compound & symmetry & system & functional & remark & surface formation energy [J/m2] \\
\hline
HfPt2Si & Cmcm, no. 63 & (131) slab & r²SCAN & - & 1.87 \\
GaInN2 & I-42d, no. 122 & (110) slab & r2SCAN+rVV10 & - & 1.94 \\
Heusler Au2InTh & - & (111) slab & r²SCAN & - & 1.04 \\
Si2BP & Cc & (100) surface & r2SCAN+rVV10 & may be polar & 1.85 \\
Sb2Se2Te & C2/m, no. 12 & (100) slab & r2SCAN+rVV10 & - & 0.21 \\
AlFeH6Li & P63, no. 173 & (10-12) slab, spin-paired calculation & r²SCAN & perhaps lowered by a distortion & 0.79 \\
BrCu6I5 & Cm, no. 8 & (100) slab & r2SCAN+rVV10 & - & 0.24 \\
LaO11Ta3Zr & C2, no. 5 & (110) slab & r²SCAN & - & 1.36 \\
NOTi3 & C2/m, no. 12 & (11-1) slab & r²SCAN & - & 2.14 \\
Fe7Al12 & P-1 & (001) surface & r²SCAN & - & 1.83 \\
scheelite-type ScVO4 & I41/a & (001) surface & r²SCAN & - & 0.70 \\
Ba5Bi2O2 & P4/mmm, no. 123 & (102) slab & r2SCAN+rVV10 & - & 0.59 \\
InMnNiRh & F-43m, no. 216 & (110) slab & r²SCAN & - & 1.60 \\
O2V & C2, no. 5 & (001) slab & r²SCAN & - & 0.58 \\
CaCu2P2 & I4/mmm, no. 139 & (116) slab & r²SCAN & - & 0.60 \\
EuF7Hf & P21/m, no. 11 & (001) slab & r2SCAN+rVV10 & - & 0.41 \\
half-Heusler PtSbY & - & (110) slab & GGA-PBEsol & - & 1.31 \\
Ru5Si3Zr2 & R-3m, no. 166 & (10-17) slab & r²SCAN & - & 2.20 \\
B2LaRh3 & P6/mmm, no. 191 & (10-11) slab & r²SCAN & - & 1.43 \\
Mg2S2SeZn & Cmc21, no. 36 & (110) slab & r²SCAN & - & 0.50 \\
chalcopyrite GeSb2Zn & - & (102) slab & r2SCAN+rVV10 & - & 0.73 \\
TiV5 & C2/m, no. 12 & (11-2) slab & GGA-PBEsol & - & 2.47 \\
Ga3Sb3Ti10 & Fmm2, no. 42 & (001) slab & r²SCAN & - & 1.57 \\
Na2NiSe2 & Cmc21, no. 36 & (010) slab, spin-paired calculation & r²SCAN & - & 0.54 \\